Computed values

interstitial H in amorphous In-Si oxide (In:Si = 14:1), charge +1, as a hydroxyl whose O is bonded to In at 2.17 Å, In at 2.20 Å, In at 2.38 Å, with the next O 1.83 Å from H; r2SCAN meta-GGA (remark: a learned potential made the glass; this method's wavenumbers just missed their lab check); harmonic wavenumber of the O–H stretching mode 3368 cm^-1; d(O–H) 0.983 Å; Bader charge of the hydrogen atom 0.61 e
Ga–As oxidation reaction between HO2⁻ and the Ga(OH)2(H2O)–AsH2 molecular cluster model of GaAs in aqueous solution, reactants plus 3 explicit H2O, etchant conc. 1 M, multistep oxidative route; PBE0-D3(BJ)/SMD//B3LYP-D4 (remark: this method missed its lab check; the change with temperature is unreliable; the metal has fewer neighbors than in many solids, so may react far more easily than its film; the metal may hold too few waters; ωB97M-V's barriers on metals are below measured ones); log10 of the reaction rate per bond in 1/s from the Eyring equation at 80 °C with 1 M etchant 0.4
indium zinc oxide (amorphous, 2 In per 1 Zn), O atom (neighbours In at 2.07 Å (which has 4 O), In at 2.15 Å (6 O), In at 2.24 Å (6 O), In at 2.30 Å (6 O)), defect-free, melt-quenched sample 3, broadened by 1 eV, energy scale aligned to the experimental peak of ZnO; LAK with a full core hole on r2SCAN geometries (remark: not checked against measurements; a learned potential made the glass); O K-edge absorption cross section at the 1st of 3 peaks 1.25 Mb; O K-edge absorption cross section at the 2nd of 3 peaks 0.62 Mb; σ_abs at the 3rd of 3 O K-edge peaks 0.52 Mb
AlN, substitutional Mo impurity at the Al site, total magnetization (μB): 0 for q = +3, 1 for q = +2; DD-r2SCAN; mass-weighted displacement ΔQ between charge states +3 and +2 1.15 amu^½ Å; largest single-atom relaxation between charge states +3 and +2 0.08 Å
GaP, substitutional Zn impurity at the Ga site complexed with a vacancy on the P sublattice, charge +1, spin 1/2, about C3v symmetry, nucleus: P with 4 Ga at 2.36 Å, 5.79 Å from the atom with the most spin, mean of 6 alike; HSE06 hybrid DFT (remark: this charge is never the stable one; the isotropic part lacks core polarization); eigenvalue of A(³¹P) closest to zero 14.4 MHz; ³¹P principal hyperfine coupling constant (intermediate in magnitude) 15.1 MHz; largest-magnitude eigenvalue of A(³¹P) 18.6 MHz
ordered Ga0.5Al0.5Sb in P-4m2, no. 115, substitutional Mg impurity at the Al site, chemically ordered alloy, elemental reservoirs (Δμi = 0 for all species); rev-vdW-DF2 with HSE06 band edges (remark: not checked against measurements); formation energy ΔEf with the Fermi level at the center of the bandgap 0.18 eV; most stable charge state with the Fermi level at midgap -1 e
amorphous In-Ga oxide (In:Ga = 2:1), O atom (bonded to 4 In at 2.09 to 2.29 Å), defect-free, quenched sample 7; LAK on r2SCAN geometries (remark: such values missed their lab check; a learned potential made the glass); C_Q(¹⁷O) 2.70 MHz
alpha-quartz SiO2, substitutional S impurity at the O site complexed with F at an interstitial site, charge +1, C1 symmetry, atom: the defect's F, with 1 S, 7 O and 4 Si as neighbours; PBEsol at r2SCAN's lattice; highest single-atom vibrational wavenumber with all other atoms frozen 637 cm^-1